Simulation summary

Calculations on the band of the N-H stretch of hydrogen-bonded NH2 bonded to Al (one mode per cell) at the reacting site after the step N-H* + HfCl4 → N-HfCl3* + HCl on (10-10) face of AlN whose topmost Al atoms each carry one NH2 and whose topmost N atoms each carry one H (0.9 nm² cell) with r2SCAN+rVV10 (remark: noisy force constants; the product may have lower forms) yield a Cartesian force constant between the bond's two atoms (along the bond) of 37.5 eV/Å².